DFT results

ordered Mg0.5Cd0.5Se (space group Cm) / r²SCAN+rVV10 / distance to the next valence band 0.01 eV
Ba3Sc2O5I2 (space group I4/mmm) / r²SCAN+rVV10 / distance to the next valence band 0.00 eV
P2H (space group C2/m) / r²SCAN+rVV10 / distance to the next valence band 1.75 eV
Li6ZnO4 (space group P42/nmc) / r²SCAN / distance to the next valence band 0.02 eV
CH9Cl2N5 (space group P2_1/c) / r²SCAN+rVV10 / distance to the next valence band 0.00 eV
Ra3CaSn2O6 (space group P-3m1) / r²SCAN / distance to the next valence band 0.85 eV
CsK2B4PO10 (space group P-1) / r²SCAN / distance to the next valence band 0.01 eV
Rb6US6 (space group R-3) / r²SCAN+rVV10 / distance to the next valence band 0.00 eV